compound & method & dipole moment μ [D] \\
\hline
gaseous Mo(OOH)I3 & ωB97X-D3(BJ) & 2.38 \\